HSE06 predicts that ScZrSnN in P-3m1 (remark: without LO-TO splitting) has a highest-frequency Γ mode without LO–TO splitting of 526 cm⁻¹.